Computed values

When PdIrCo₂Si₂ in P-4m2, no. 115 is calculated with DFT (r2SCAN), the DOS near EF (about ±0.4 eV) is 0.826 states/eV per atom.
We ran DFT (r2SCAN) on In₃AgZr₅ in P6₃/mcm, no. 193 and found that its DOS near EF (about ±0.4 eV) is 0.836 states/eV per atom.
We ran DFT (r2SCAN) on aluminum replacing tin (Al_Sn) in Sn₂Au in C2/c, no. 15 (1 of 16 replaced) and found that its DOS near EF (about ±0.4 eV) is 0.406 states/eV per atom.
We ran optB86b-vdW on NiPS in Pca2₁, no. 29 and found that its DOS near EF (about ±0.4 eV) is 0.577 states/eV per atom.
We ran DFT (r2SCAN) on a neutral scandium-on-ruthenium antisite defect (Sc_Ru) in Pd₂RuSc₃ in P4/mmm, no. 123 (24-atom host supercell) and found that its DOS near EF (about ±0.4 eV) is 0.625 states/eV per atom.
We ran r²SCAN+rVV10 on Ni₄W₃NbGe₄ in Pm, no. 6 and found that its DOS near EF (about ±0.4 eV) is 0.431 states/eV per atom.
We ran SOGGA on NbVRa₂O₆ in I4/mmm, no. 139 (remark: not the ground state) and found that its DOS near EF (about ±0.4 eV) is 0.327 states/eV per atom, its spin polarization near the Fermi level is 64.46 % and its largest on-site spin moment is 1.509 μ_B.
We ran DFT (r2SCAN) on AlPtLaO₆ in P312, no. 149 and found that its DOS near EF (about ±0.4 eV) is 0.650 states/eV per atom.
When Hf₂Si in I4/mcm, no. 140 is calculated with N12, the DOS near EF (about ±0.4 eV) is 0.510 states/eV per atom.
When sodium replacing platinum (Na_Pt) in Pt₂B in P6₃/mmc, no. 194 (1 of 16 replaced) is calculated with DFT (r2SCAN), the DOS near EF (about ±0.4 eV) is 0.415 states/eV per atom.
We ran DFT (r2SCAN) on Ag5CuAl4 in Pm and found that its DOS near EF (about ±0.4 eV) is 0.231 states/eV per atom.
When hafnium replacing zirconium (Hf_Zr) (3-fold site) in WZrN₂ in P-6, no. 174 (11.1% Hf doping) is calculated with rev-vdW-DF2, the DOS near EF (about ±0.4 eV) is 0.165 states/eV per atom.
When antimony replacing tin (Sb_Sn) in GeSi₂C₂Sn in P6₃mc, no. 186 (1 of 8 replaced) is calculated with DFT-LDA, the DOS near EF (about ±0.4 eV) is 0.170 states/eV per atom.
We ran DFT (PBEsol) on CoNbHfSi₂ in C2/m, no. 12 and found that its DOS near EF (about ±0.4 eV) is 0.589 states/eV per atom.
When silicon replacing arsenic (Si_As) (next to 1 Ga and 3 In) in Ga₂In₂BAs₅ in R3m, no. 160 (5% Si doping) is calculated with DFT (r2SCAN), the DOS near EF (about ±0.4 eV) is 0.096 states/eV per atom.
We ran r²SCAN+SOC on lithium replacing zinc (Li_Zn) in ZnIr₃W₂ in P4/mmm, no. 123 (1 of 4 replaced) and found that its DOS near EF (about ±0.4 eV) is 0.518 states/eV per atom.
We ran hybrid DFT (HSE06) on a neutral molybdenum vacancy (V_Mo) (next to 3 Co, 10 Mo and 1 Ti) in CoMo₆Ti in C2/m, no. 12 (24-atom host supercell) and found that its DOS near EF (about ±0.4 eV) is 0.578 states/eV per atom, its spin polarization near the Fermi level is 8.93 %, its net spin magnetisation per cell is 5.917 μ_B and its largest on-site spin moment is 2.072 μ_B.
When a neutral carbon interstitial defect (Cᵢ) in Al₃Ru₄B₂ in P4/mmm, no. 123 (36-atom host supercell) is calculated with HISS, the DOS near EF (about ±0.4 eV) is 0.123 states/eV per atom.
When indium replacing germanium (In_Ge) in NbTaGe in Pnma, no. 62 (1 of 8 replaced) is calculated with HISS, the DOS near EF (about ±0.4 eV) is 0.268 states/eV per atom.
We ran DFT (r2SCAN) on manganese replacing iron (Mn_Fe) in In₈FeLa₂ in P4/mmm, no. 123 (1 of 4 replaced) (remark: not the ground state) and found that its DOS near EF (about ±0.4 eV) is 0.495 states/eV per atom, its spin polarization near the Fermi level is -13.27 %, its net spin magnetisation per cell is 10.93 μ_B and its largest on-site spin moment is 3.946 μ_B.
When tin replacing aluminum (Sn_Al) in Al₃Pt₂Y in P-3m1, no. 164 (1 of 27 replaced) is calculated with DFT (PBEsol), the DOS near EF (about ±0.4 eV) is 0.373 states/eV per atom.
We ran hybrid DFT (HSE06) on Al₄Ga₁₂AsN₁₃P₂ in P3m1, no. 156 (two widely spaced dopants) and found that its DOS near EF (about ±0.4 eV) is 0.027 states/eV per atom.
When a neutral carbon vacancy (V_C) (next to 2 Cr and 4 Ti) in CrTi₅C₂N₄ in P1, no. 1 (24-atom host supercell) is calculated with DFT (PBEsol) (remark: doubtful), the DOS near EF (about ±0.4 eV) is 0.425 states/eV per atom, the spin polarization near the Fermi level is 0.98 %, the net spin magnetisation per cell is 0.257 μ_B and the largest on-site spin moment is 1.277 μ_B.
We ran hybrid DFT (HSE06) on lead replacing tantalum (Pb_Ta) in hexagonal Ta₂N in P-31m, no. 162 (1 of 18 replaced) and found that its DOS near EF (about ±0.4 eV) is 0.282 states/eV per atom.